DFT results

At the rev-vdW-DF2 level, monoclinic TlNbOBr4 (C2, monoclinic) shows a me* of 0.84 m_e. According to vdW-DF, CaBiAsO6 (P312) has a me* of 0.44 m_e. According to DFT (PBEsol), monoclinic Al7N2P2As3 (Cm, monoclinic) (on the lattice of Ga7N2P2As3) (remark: doubtful) has a me* of 0.31 m_e. At the r2SCAN meta-GGA level, BaLaS2Cl (P4/nmm) (remark: doubtful: the gap is so narrow that the bands may be inverted) shows a me* of 0.54 m_e. At the AK13 level, Li2MnSiSe4 (I-42m) shows a me* of 1.33 m_e. Experiment gives Kr (solid, Fm-3m) at ambient pressure an electron mass of 0.5 m_e (from Wannier series of methyl iodide impurity, impurity absorption spectra). According to DFT-LDA, cubic Kr (Fm-3m, cubic) (at 8 GPa) (remark: doubtful) has a me* of 0.31 m_e. At the vdW-DF2 level, monoclinic Y2CBrCl (Cm, monoclinic) (Cm order) (remark: doubtful) shows a me* of 0.56 m_e. At the TASK level, orthorhombic GeH3Cl (Cmc21, orthorhombic) shows a me* of 0.78 m_e. At the SCAN level, rhombohedral ordered In0.2Al0.8P0.8Sb0.2 (R3m, rhombohedral) shows a me* of 0.35 m_e. According to vdW-DF2, hexagonal Mg2In2O5 (P63/mmc, hexagonal) has a me* of 0.25 m_e. At the HISS level, monoclinic C2H5N3O3 (Cc, monoclinic) (at 3 GPa) shows a me* of 1.95 m_e. According to HSE06+D3, C12H18Cd2Cl4N6S2 (P-1) has a me* of 2.65 m_e. According to SCAN+rVV10, monoclinic AgAuSrO2 (C2/c, monoclinic) has a me* of 0.96 m_e. At the r2SCAN meta-GGA level, MgCd2ZnSe4 (P1) shows a me* of 0.14 m_e. According to mTASK, pyrite-type PtN2 (+1.5% uniaxial strain along [001]) has a me* of 0.47 m_e. At the DFT (PBEsol) level, Mg4Zn3CdSe8 (C2) shows a me* of 0.14 m_e. At the r2SCAN meta-GGA level, trigonal LaGaN2 (P3121, trigonal) (-2.4% uniaxial strain along [0001]) shows a me* of 1.14 m_e. According to r2SCAN meta-GGA, trigonal Zn3STe2 (P3m1, trigonal) has a me* of 0.17 m_e. According to DFT-LDA, C2H7N3Se2 (P-1) has a me* of 1.97 m_e. At the r2SCAN meta-GGA level, tetragonal RbMgCuTe2 (I-4m2, tetragonal) shows a me* of 0.20 m_e. According to DFT (PBEsol), triclinic Zn3P2O8 (P-1, triclinic) (-1.5% uniaxial strain along [010]) has a me* of 0.42 m_e. According to DFT (PBEsol), trigonal ordered CuGa0.5Al0.5O2 (P-3m1, trigonal) (-0.8% biaxial strain in the (0001) plane) has a me* of 0.54 m_e. At the r2SCAN meta-GGA level, tetragonal Ca3SiO5 (I4/mcm, tetragonal) shows a me* of 1.37 m_e. At the HSE06+D3 level, monoclinic C4Cl6 (C2/m, monoclinic) (at 3 GPa) (remark: doubtful: two programs disagree under rVV10) shows a me* of 1.10 m_e.